1. gas-phase DEA channel CF$_{3}$CH=CHF + e⁻ → CF$_{3}$CHCF⁻ + H, parent molecule: (E)-1,3,3,3-tetrafluoropropene: PBE0-D3(BJ)//ωB97X-D3(BJ) (remark: not checked against measurements) minimum energy thermochemically required for the reaction at 0 K 2.52 eV
2. (10-14)[1-210] symmetric tilt grain boundary in AlB2-type TiB2: RPBE (remark: not checked against measurements) work of separation, W$_{sep}$ 4.62 J m-2
3. 4H-silicon carbide, point defect Fe$_{i}$, 4H host, orientation-averaged, 1×10²⁰ defects per cm³ in charge state -2, scattering by free electrons and holes omitted: HSE06 (partly with r2SCAN force constants) + T-matrix and Boltzmann transport (remark: the same calculation in r2SCAN missed its lab check on dopants that give free carriers; the defect's scattering is probably a little low; from a small supercell, whose images affect the defect strongly) κ$_{L}$ (300 K, massless defect, IFC perturbation only) 337 W m-1 K-1
4. a CuInP2S6-type monolayer of CuInP2S6, at -4% biaxial strain, uniform polarization reversal at fixed lattice, starting with the dipole pointing up, s is the path length over all atoms: r2SCAN+rVV10 (remark: not checked against measurements) energy relative to the start at s = 0.24 Å 15.9 meV per 10-atom cell, energy relative to the start at s = 0.47 Å 41.8 meV per 10-atom cell, energy relative to the start at s = 0.71 Å 62.4 meV per 10-atom cell, energy relative to the start at s = 0.94 Å 75.2 meV per 10-atom cell, energy relative to the start at s = 1.17 Å 83.8 meV per 10-atom cell, energy relative to the start at s = 1.42 Å 86.9 meV per 10-atom cell
5. hydrogenated amorphous silicon carbonitride (SiCN:H) with 21% H (modelled as Si46N32C26H28), reaction Si-C + H2O → Si-OH + H-C of one molecule with one Si-C bond, lowest found in a search over such bonds: r2SCAN+rVV10 (remark: barely checked against measurements; the glass is a bond-switching model; this glass's gap and easiest reactions may be those of defects; probably about 0.2 eV too low, to judge by coupled cluster on molecules) ΔE‡ (relative to the separated gas molecule and glass) 0.12 eV
6. a shorted capacitor of wurtzite GaN (0001) between Hf(0001) electrodes, 8 cation planes thick, hcp Hf strained to fit the film, single domain: PBEsol on r2SCAN+rVV10 geometries (remark: the same calculation in HSE06 missed its lab check; an interface reacted; a band edge may be pinned at the Fermi level; in GaN, electron barriers came out too high and hole barriers too low) electron barrier Φ$_{e}$ at the interface with negative bound polarization charge 0.27 eV, conduction-band offset from the electrode Fermi level (P toward the interface) 1.41 eV, hole barrier height for polarization directed away from the interface 1.62 eV, hole barrier height for polarization directed toward the interface 0.47 eV
7. amorphous InGaZnO$_{4}$ with a low mass density of 4.75 g cm⁻³, O atom (bonded to 2 In and 1 Ga; 2.93 Å from the defect) at interstitial H (charge -1; as H on metal; nearest metals Zn at 1.7 Å, In at 1.9 Å, In at 3.4 Å, Zn at 3.5 Å and Ga at 3.5 Å): LAK on r2SCAN geometries (remark: such values missed their lab check; a learned potential made the glass; usually not the lowest form at this charge; includes a lasting rearrangement of the glass) ¹⁷O quadrupolar coupling constant C_Q 5.01 MHz
8. (NH$_{2}$ + H)/Si(100)-(2×1) (1 NH$_{2}$ and 1 H per dimer, all NH$_{2}$ on the same side of the row), reaction aniline → NHPh* + H* (by N-H scission, opening one of the surface's Si-Si bonds), A = 1.18 nm² per cell: r2SCAN+rVV10 (remark: the saddle covers only part of the step) d$_{TS}$(H–Si) of the bond formed in the reaction 2.34 angstrom, d$_{TS}$(N–Si) of the bond formed in the reaction 1.98 angstrom, d$_{TS}$(N–H) of the bond cleaved in the reaction 1.04 angstrom, transition-state distance of the cleaved Si-Si bond 3.28 angstrom, lower limit on the imaginary-mode wavenumber at the TS 119 cm-1, ZPE(TS) − ZPE(separated reactants) 0.04 eV
9. first transition state in the aqueous cleavage of the Si-H bond of Si(SiH3)3-H (a cluster model of silicon) by water (helped by HF), 3 further explicit waters, etchant at 1 mol/L, associative path; at this point: Si-O forms and 2 H transfers: ωB97M-V/SMD//B3LYP-D4 Si-H Wiberg bond order (bond to the leaving group) 0.38, IAO-derived charge of the silicon center 0.34 e, net atomic charge of the leaving H from IAO population analysis -0.32 e, Wiberg index for the partially formed Si-O bond 0.47
10. bare (111)-oriented gold surface, ordered monolayer of the phosphonic acid C12H27O3P (R-PO(OH)2 → RPO3H* + ½ H2, R = dodecyl), packing density 3.92 molecules/nm², 2 per supercell: r2SCAN+rVV10 on rev-vdW-DF2 geometries (remark: not checked against measurements; without the herringbone reconstruction) per-molecule reaction energy ΔE$_{r}$ (from the uncoated surface and gaseous reactant, ΔE$_{r}$ < 0 favorable) -1.47 eV, bare-substrate work function 5.30 eV
11. W(CO)$_{6}$ on unpassivated C54-TiSi$_{2}$(001), not dissociated, surface concentration 0.64E14 cm-2: r2SCAN+rVV10 (remark: the thin slab distorts; the surface is metastable, as it has a lower form; at best metastable, as a reacted form is lower in r2SCAN+rVV10) shortest bond from adsorbate W to surface Si 2.67 angstrom, shortest bond from adsorbate C to surface Ti 2.16 angstrom, shortest bond from adsorbate C to surface Si 1.90 angstrom, shortest bond from adsorbate O to surface Ti 1.89 angstrom, largest change in W–C bond distance upon adsorption 0.276 angstrom, largest change in C–O bond distance upon adsorption 0.255 angstrom
12. cubic cobalt disilicide (CoSi$_{2}$) (#225), isolated [100] nanowire with a diameter of 0.6 nm, made, periodic Co$_{4}$Si$_{8}$ cell of 12 atoms, current parallel to the wire, at 300 K: DFT-r2SCAN (remark: not checked against measurements; partly reconstructed from the ideal cut; magnetic here, unlike the bulk, perhaps spuriously; gapped, so only thermal carriers conduct and the value is very unsure) ballistic conductance 0.105 G₀, Sharvin conductance per unit cross section G$_{Sh}$/A 0.0287 ×10¹⁵ S/m², ballistic conductance per unit area normalised by its bulk value 0.0362, σ/σ$_{bulk}$ (same constant τ) 0.0063
13. oxygen vacancy in amorphous In–Ga–Zn–O (In:Ga:Zn = 1:4:1), Fermi level at the conduction band edge, relative to ½O$_{2}$: HISS (remark: a learned potential made the glass; not checked against measurements) SD of E$_{form}$ over sites (charge state +2) 0.76 eV
14. Cu impurity at the hcp Ru (10-12)[1-210] symmetric tilt GB, solute in place of Ru, solute density per area 1.46 nm⁻²: LAK + Landauer transport (remark: the same calculation in r2SCAN missed its lab check on pure metals' clean boundaries; may not be converged) solute contribution to the specific grain boundary resistance -0.011 fΩ m², ASR (area-specific resistance) 0.539 fΩ m², mean electron reflectance 48.5 %, Landauer conductance per unit area 0.9002 ×10¹⁵ S/m²
15. the reaction CH2CO* → CH2C* + O* on W(110): optB88-vdW//rev-vdW-DF2 (remark: the same calculation in rev-vdW-DF2 missed its lab check) intrinsic activation energy of the surface step, from the adsorbed reactant 0.33 eV, apparent activation energy relative to the gas-phase reactant -2.59 eV
16. [VO(H$_{2}$O$_{2}$)(O$_{2}$)$_{2}$]⁻ dissolved in water, roughly pentagonal pyramidal, singlet, ligand bound by 4 O and 1 OH, protonated at O and coordinated O; ligand, in any protonation state: peroxide: B3LYP-D4/C-PCM with no outer waters shortest bond length d(V–O) between the V centre and the ligand 1.840 angstrom, longest bond length from V to the ligand's O 1.873 Å, bond length from V to the ligand's OH 2.155 Å, vanadium–oxo bond distance 1.606 angstrom
17. corundum (aluminum oxide), point defect Fe$_{Al}$, charge 0, spin 5/2, about C3 symmetry, nucleus: Al with 6 O at 1.85 to 1.98 Å, 3.47 Å from the atom with the most spin, mean of 3 alike: DD-PBE0 on HSE06 geometries (remark: the sign means little, as η is near 1) quadrupole coupling constant C$_{Q}$(²⁷Al) 2.31 MHz
18. gas-phase reaction SMe2 → SMe + Me: a collision-limit estimate on r2SCAN-D4//PBE0-D3(BJ) (remark: not checked against measurements) log10 of an upper bound on the high-pressure rate constant in s⁻¹ at 200 °C -12.8, log10 of an upper bound on the high-pressure rate constant in s⁻¹ at 300 °C -7.4, log10 of an upper bound on the high-pressure rate constant in s⁻¹ at 400 °C -3.6
19. N dangling bond (backed by two Si) near the interface of Si$_{3}$N$_{4}$ on Si(001), 0.0 Å into the Si from interface 2, total charge +1, reaction: among the atoms of N-H + H in a bond of the channel, a step that breaks Si-H and Si-H and forms Si-Si and N-H: DFT-HSE06 (remark: one path at one site in one model; a more direct path may be much lower; the reactants have a lower arrangement; this method missed its lab check) activation barrier in the forward direction 0.53 eV
20. tetragonal diplatinum silicide (Pt$_{2}$Si) (#139): r2SCAN + Boltzmann transport with electron-phonon scattering (remark: this method missed its lab check) ρ$_{ph}$ along the a axis at 295 K 4.60 uOhm cm, electrical resistivity due to phonon scattering at 295 K, current along c 3.39 uOhm cm, phonon-limited electrical resistivity at 295 K from the direction-averaged conductivity 4.11 uOhm cm, electron mean free path λ at 295 K, from the ρλ product and the phonon-limited resistivity 31.0 nm
21. a free-standing (011) film of 8 cation layers cut from polar orthorhombic (Pca21) HfO2, polar axis c, with 1 × (F⁻ added on the positive face and O replaced by F on the negative face) per 37 Å² cell: r2SCAN+rVV10 (remark: not checked against measurements) average bond length d$_{avg}$ of F coordinated to 2 metal atoms at the surface with negative polarization charge 2.19 angstrom, mean QTAIM charge of F coordinated by 2 cations at the negative-polarization surface -0.78 e, average bond length d$_{avg}$ of O coordinated to 2 metal atoms at the surface with negative polarization charge 2.02 angstrom, mean QTAIM charge of O coordinated by 2 cations at the negative-polarization surface -1.27 e, average bond length d$_{avg}$ of O coordinated to 3 metal atoms at the surface with negative polarization charge 2.11 angstrom, mean QTAIM charge of O coordinated by 3 cations at the negative-polarization surface -1.31 e
22. Si in place of Hf at the 180° domain wall on (100) in polar orthorhombic (Pca21) Hf0.5Zr0.5O2, with the tetragonal pattern kept and the polar layers in register, cations ordered in planes that alternate along c, charge 0, defect at (0, 0, 0) of the non-polar parent's cell, one defect per 51 Å² of wall, wall moving with oxygen staying in its cation tetrahedron: r2SCAN on r2SCAN+rVV10 geometries (remark: not checked against measurements; depends on the cell's width) E$_{b}$ of the pristine domain wall (same wall area) 0.292 eV
23. orthorhombic disilicon dinitride oxide (Si$_{2}$N$_{2}$O) (#36), point defect Zn$_{Si}$, charge 0, spin 1, about C1 symmetry, nucleus: Zn with 1 O at 1.82 Å and 3 N at 1.92 to 1.99 Å, part of the defect, 1.95 Å from the atom with the most spin: DD-PBE0 on HSE06 geometries C$_{Q}$(⁶⁷Zn) 23.3 MHz, spin-up minus spin-down electron count in the atom's Voronoi cell 0.027 electrons
24. reaction AlH3(N(CH3)3)* → AlH3* + N(CH3)3* on Al/Sc-terminated Al3Sc(111) precovered with 16.4 Al per nm², in-plane cell area 1.16 nm²: optB88-vdW//rev-vdW-DF2 (remark: the same calculation in rev-vdW-DF2 missed its lab check on clean surfaces' barriers; the surface itself rearranges; the layer rearranges into a lower form than its reference; only an estimate, as no saddle converged) intrinsic activation energy of the surface step, from the adsorbed reactant 0.64 eV, apparent activation energy relative to the gas-phase reactant -0.67 eV, difference in gas-referenced transition-state energy between the covered and clean surfaces (covered − clean) 0.20 eV